{"formula": "Mn₂MgF₆(0001) slab", "sg": "R-3", "case": "15.2 Å film", "xc": "r²SCAN", "remark": "doubtful: the cell's symmetry or starting geometry may have kept it from a lower structure", "EA [eV]": 4.13}
{"formula": "Ti₂Zr₃Sb₃", "sg": "P6₃/mcm", "case": "titanium-site tungsten (WTi), 1 in 8", "xc": "HSE06", "remark": "doubtful: it includes the strain energy of another functional's geometry", "energy of substitution [eV]": 2.14}
{"formula": "Th2Ge", "case": "(101) film, about 12 Å thick, with Ga for the outermost Ge", "xc": "GGA-PBEsol", "DOS near E_F (about ±0.2 eV) [states/eV per atom]": 1.106}
{"formula": "ZnHgMgSe₃", "sg": "P3m1", "case": "mercury-site indium (InHg), 1 in 4", "xc": "GGA-PBEsol", "computed largest energy gap near the Fermi level [eV]": 0.370, "computed E_LUMO − E_HOMO [eV]": 0.000}
{"formula": "Al₄RhIr₃(100) slab", "sg": "I4/mmm", "case": "8.4 Å film", "xc": "HSE06", "computed electronic band gap [eV]": 0.00}
{"formula": "RhPt3", "sg": "Fmmm", "xc": "SCAN+rVV10", "volume [Å³ per atom]": 14.4}
{"formula": "Cu2SiSe3", "sg": "Imm2", "case": "(010) surface, 11.5 Å film", "xc": "r2SCAN+D3(BJ)-ATM", "VBM depth below vacuum [eV]": 4.50}
{"formula": "ThNa₂As₂", "sg": "P-3m1", "case": "neutral thorium vacancy (VTh), 45-atom cell, from the pure elements", "xc": "SevenNet-l3i5 (machine-learned potential)", "ΔE_f [eV]": 5.38}
{"formula": "Ga₄AuPtRh₈Fe₂", "sg": "I4/mmm", "xc": "PET-OMat-S (machine-learned potential)", "ΔH_f [eV/atom]": -0.33}
{"formula": "SnSi₆C₂Ge₅", "sg": "P1", "case": "neutral silicon vacancy (VSi) (site 2 of 6), 28-atom cell, from the pure elements", "xc": "HSE06", "remark": "doubtful: it includes the strain energy of another functional's geometry", "ΔE_f [eV]": 1.38}
{"formula": "W₂VB₂", "sg": "P4/mbm", "xc": "SG4", "DOS near E_F (about ±0.4 eV) [states/eV per atom]": 0.463}
{"formula": "TaHfS₂Se₂", "sg": "P2/m", "xc": "LDA", "DOS near E_F (about ±0.4 eV) [states/eV per atom]": 0.387}
{"formula": "TiSiGe(010) slab", "sg": "Fdd2", "case": "6.5 Å film", "xc": "r²SCAN", "E_vac − E_F [eV]": 3.98}
{"formula": "SnTiO3", "sg": "P21/m", "case": "(010) surface, 7.5 Å film", "xc": "optB86b-vdW", "remark": "doubtful: it includes the strain energy of another functional's geometry", "surface energy σ [J/m2]": 0.61}
{"formula": "ordered Hg₀.₅Zn₀.₅Se(010) slab", "sg": "Cm", "case": "8.3 Å film", "xc": "HSE06", "EA [eV]": 4.19}
{"formula": "Co₄Ir₄NbTi₃", "sg": "Imm2", "xc": "GGA-PBEsol", "DOS near E_F (about ±0.4 eV) [states/eV per atom]": 0.730, "largest normal-mode wavenumber at the simulation cell's Brillouin-zone center [cm^-1]": 291.2, "ΔE_mix vs. P63/mmc NbIrCo and P63/mmc TiIrCo [meV atom⁻¹]": -4.493}
{"formula": "Pd2AuSn4", "sg": "C2/m", "xc": "SG4", "DOS near E_F (about ±0.2 eV) [states/eV per atom]": 0.371}
{"formula": "YSc2H3I6", "sg": "Cm", "xc": "r2SCAN+D3(BJ)", "average distance d_avg from Sc to the 3 nearest atoms [Å]": 2.191, "average distance d_avg from Y to the 3 nearest atoms [Å]": 2.311}
{"formula": "LiBSe₂", "sg": "I-42d", "xc": "HSE06", "ΔH_f [eV/atom]": -0.65}
{"formula": "Ca3Ga4Al2", "sg": "C2/m", "xc": "GGA-PBEsol", "DOS near E_F (about ±0.2 eV) [states/eV per atom]": 0.379, "polycrystalline shear modulus in the Voigt-Reuss-Hill approximation [GPa]": 36.46, "Young's modulus E in the Hill approximation [GPa]": 88.48, "Poisson's ratio ν_H in the Hill approximation": 0.213, "aggregate compressional wave velocity V_P [km s⁻¹]": 5.070, "speed of sound (shear waves, polycrystal) [km s⁻¹]": 3.060}
{"formula": "Ga₃ZnCa", "case": "(100) thin film, about 8 Å thick, with Eu for the outermost Ca", "xc": "GGA-PBEsol", "spin polarization P close to the Fermi level [%]": 34.04, "max. atomic spin moment m_s [μ_B]": 6.853}
{"formula": "Bi₂RuLiO₆", "sg": "P2₁/c", "xc": "HSE06", "remark": "not the ground state", "cell parameter a [Å]": 5.386, "length of lattice vector b [Å]": 5.947, "unit-cell parameter c [Å]": 9.362}
{"formula": "Ga₂AlSi₃P₃", "sg": "Cm", "xc": "PET-OMat-S (machine-learned potential)", "aggregate compressional wave velocity V_P [km s⁻¹]": 7.013, "speed of sound (shear waves, polycrystal) [km s⁻¹]": 4.138, "Debye temperature (elastic) [K]": 496.7}
{"formula": "scheelite NbGdO₄(101) slab", "case": "9.4 Å film", "xc": "HISS", "magnetization M [Bohr magnetons per atom]": 1.17}